Calculated properties

The reaction Nb-O + H2O → Nb-OH + H-O of one molecule with one Nb-O bond in non-crystalline Nb₂O₅ (lowest found in a search over such bonds) was studied in PBE0-D3(BJ) on r²SCAN+rVV10 geometries (remark: the same calculation in r2SCAN+rVV10 missed its lab check on reaction energies; a learned potential made the glass; the search is unsure in glasses with a metal; the attacked bond doesn't fully break), where its reaction energy (from the free gas and the empty glass, negative if favourable) equals -1.32 eV.